PBEsol+DMFT predicts that the Cd$_\text{Li}$ defect in cation-ordered rock salt trilithium niobate (substituted fraction x = 1/12) has a largest long-lived d-shell local moment in the paramagnetic state of 0.794 μB and a highest instantaneous on-site magnetic moment of the d electrons of 1.504 μB.
PET-OMat-S (machine-learned potential) predicts that tetragonal Hf-Rh-Au compound Hf$_{2}$RhAu$_{3}$ (P4mm, no. 99) has a shear modulus (VRH average) of 47.77 GPa, an E$_{VRH}$ of 130.5 GPa, an elastic stiffness coefficient c$_{11}$ of 186.5 GPa, an elastic stiffness coefficient c$_{12}$ of 168.0 GPa, an elastic stiffness coefficient c$_{13}$ of 121.6 GPa and an elastic stiffness coefficient c$_{33}$ of 270.6 GPa.